Calculated properties

dolomite-type B<sub>2</sub>BaO<sub>6</sub>Ti (R-3), uniaxial ε_[0001] = +3%, ε<sub>⊥</sub> = 0 by DFT-PBEsol → total energy per atom referenced to zero strain 2.235 meV atom⁻¹, longitudinal stress in uniaxial tension (+) or compression (−) 2.450 GPa
Al<sub>2</sub>CuO<sub>6</sub>Si (P-6m2), 3 GPa by DFT-PBE → unit-cell edge length a 3.050 Å, lattice parameter c 12.76 Å, ρ<sub>calc</sub> 3.904 g/cm³, mean distance to the closest neighbouring atom 1.781 Å, mean Cu-site bond distance (CN = 3) 1.761 Å
Mn2HgGe (Pmmm) by PET-OMat-S (machine-learned potential) → formation enthalpy 0.19 eV per atom
NbO<sub>4</sub>W (Pmn2<sub>1</sub>) by DFT-PBE → formation enthalpy -2.19 eV per atom
B2CTe (P3m1) by DFT-PBE (remark: doubtful: it includes the strain energy of another functional's geometry) → formation enthalpy 0.77 eV per atom
YInN2 (P4/mmm) by DFT-r2SCAN (remark: doubtful: it includes the strain energy of another functional's geometry) → relative energy vs. Cmmm ordering 32.15 meV atom⁻¹
GaInS<sub>2</sub> (P-6m2) by DFT (LDA) (remark: without LO-TO splitting) → highest-frequency Γ mode without LO–TO splitting 343 1/cm
GeSiTi<sub>2</sub> (C2/m), +1% biaxial strain parallel to (001) by DFT-PBE → DOS within ~0.2 eV of E<sub>F</sub> 0.595 states/eV per atom, total energy per atom referenced to zero strain 1.918 meV atom⁻¹, mean in-plane stress σ<sub>∥</sub> (positive = tensile) 1.961 GPa